{"compound": "OH-terminated m-ZrO2(-111) (4.5 bridging OH nm⁻²)", "system": "surface Zr atom (bonded to 6 O, and to F of the adsorbate; 1.6 Å below the adsorbate-free surface's top heavy atom) beside intact adsorbed CHF3, adsorbate coverage of 0.75 per nm²", "method": "r2SCAN+rVV10", "d_min(Zr–O) [angstrom]": 1.99, "largest bonded Zr–O distance [angstrom]": 2.32, "surface–adsorbate Zr–F bond length [angstrom]": 2.58}